When SnPbSTe (space group C2/m, No. 12) is calculated with HISS (remark: doubtful), the average electron effective mass is 0.13 m_0.

We ran PBEsol on NiNbSrAs2 (space group I-4m2, No. 119) and found that its frequency of the lowest Γ-point optical mode (negative values denote imaginary frequencies) is 80.12 cm-1.

When Hf2TaV3N6 (space group R32) (on the lattice of Hf2TaNb3N6) is calculated with HSE12+SOC, the calculated bandgap is 0.00 eV.

We ran PBEsol on In4P2BiSb (space group P-4m2, No. 115) and found that its K0 is 50 GPa.

We ran DD-RSH-CAM on SrSiF6 (strontium hexafluorosilicate) (space group R-3, No. 148) and found that its calculated Eg^dir is 15.13 eV.

We ran PBEsol on Fe2P-type Pd2Ge (under biaxial strain of -3% in the (0001) plane) and found that its DOS within ~0.2 eV of EF is 0.219 states/eV per atom, its strain-induced change in total energy is 8.933 meV per atom and its average in-plane normal stress (+ tensile, − compressive) is -3.603 GPa.

We ran LDA on RbKAgAs (space group P21/m) and found that its ΔEf is -0.40 eV atom⁻¹.

When ThOHF (space group R-3m, No. 166) is calculated with HSE06+D3(BJ), the calculated Eg^dir is 5.818 eV, the directionally averaged hole effective mass (harmonic mean) is 1.143 m_0, the Voigt–Reuss–Hill shear modulus is 27.19 GPa, the Young's modulus (Voigt–Reuss–Hill average) is 72.27 GPa, the elastic constant C11 is 244.7 GPa and the elastic constant C12 is 116.2 GPa.

We ran PBEsol on AgCuIn2Se4 (space group I-42m) and found that its volume per atom is 25.6 A^3/atom.

We ran HSE06 on Cs4Si2AsP3 (space group Cm, No. 8) and found that its volume per atom is 34.3 A^3/atom.

We ran LDA on CdMn4Nb (space group F-43m, No. 216) and found that its net magnetic moment μ is 0.15 μB/atom.

When Ti3S3Se2Te (space group R3) is calculated with rVV10 (remark: without LO-TO splitting), the top zone-centre optical mode is 339 cm-1.